[LC-ωPBE-D3(BJ)/SMD//B3LYP-D4] the aqueous cleavage of the Ge-Ge bond of GeH2(GeH3)-GeH3 (a cluster model of germanium) by HF2⁻ with NH4⁺, 3 further explicit waters, etchant at 1 mol/L, its parts already together, direct path with no adduct (remark: this method missed its lab check; ωB97M-V's barriers for Ge and SiGe are far above those from measured etch rates): Gibbs energy barrier at 25 °C (largest rise from the reactants or any minimum reached first) = 167.6 kJ/mol, log10 of the Eyring rate per bond in s⁻¹ (25 °C, 1 mol/L of preassociated etchant) = -16.6